Computed values

[HSE06 on r2SCAN geometries] amorphous InGaZnO4 quenched at 3 K/ps, O atom (bonded to 1 In, 2 Ga and 1 Zn; 2.73 Å from the defect) at an O vacancy holding two H (charge 0; as two H on metals; the missing O was bonded to 2 In, 1 Ga and 1 Zn; nearest metals Ga at 1.7 Å, Zn at 2.0 Å, In at 2.2 Å, In at 2.6 Å and Zn at 3.3 Å) (remark: such values missed their lab check; a learned potential made the glass; the sign means little, as η is near 1): quadrupole coupling C_Q of ¹⁷O = -2.53 MHz